r2SCAN gives the (101) surface plane of Cd2GeSe4 [I-42m] (15.7-Å-thick slab) a surface energy of 0.3 J/m².
PBEsol predicts that the (001) surface plane of ScFe4Si2 [P42/mnm] (9.3-Å-thick slab) has a surface energy of 2.8 J/m².
r2SCAN gives the (110) surface plane of Co5Pt4 [I4/mmm] (11.1-Å-thick slab) a work function of 5.0 eV.
HSE06 predicts that the (001) surface of Co2PdNi6 [C2/m] (14.2 Å film) has a magnetic moment of 1.1 μB per atom.
HSE06 predicts that a neutral vacancy on the Y sublattice in BaYPt2P2 [P-3m1] (24-atom supercell) has a density of states within about 0.4 eV of the Fermi level of 0.382 states/eV per atom.
r2SCAN predicts that the (010) surface of In5PAs4 [Imm2] (10.7 Å film) has an electron affinity of 4.1 eV.
SOGGA predicts that neutral Se on the Te site (site 7 of 7) in WV3SeTe7 [R3m] (36-atom supercell) has a density of states within about 0.4 eV of the Fermi level of 0.484 states/eV per atom, a spin polarisation near the Fermi level of -16.14 %, a net spin moment of the cell of 7.952 μB and a largest spin moment on one atom of 0.927 μB.
r2SCAN gives a substitutional Sb impurity at the Si site (site 1 of 4) in HfW2TiSi4 [Pm] (substitution level 1/16) a substitution energy of 2.4 eV.
LDA predicts that a neutral Hf vacancy in NaAg3HfS4 [P-43m] (36-atom cell, from the pure elements) (remark: doubtful: it includes the strain energy of another functional's geometry) has a formation energy of 8.3 eV.
r2SCAN gives the (010) surface plane of HfAu5 [Cmmm] (6.0-Å-thick slab) a mean distance to the nearest neighbour of 2.826 Å, a distance between the film's outermost nuclei of 3.940 Å and a shortest distance between two atoms of 2.817 Å.
HSE06 predicts that a neutral vacancy on the Sb sublattice (next to 1 B) in In4BSb5 [Cm] (30-atom supercell) has a density of states within about 0.4 eV of the Fermi level of 0.138 states/eV per atom.
r2SCAN predicts that a neutral N interstitial in Mg3Y3PdCuGa [P3] (27-atom cell) has a density of states within about 0.4 eV of the Fermi level of 0.631 states/eV per atom.